compound  space group  system  functional  remark  work function [eV]
intermetallic MgYHgTl  F-43m  (1 1 0) face, 15.3 Å thick film  HISS+SOC  -  4.00
intermetallic CrCo2  Cmcm  (0 0 1) face, 7.8 Å thick film  DFT (r2SCAN)  doubtful  4.97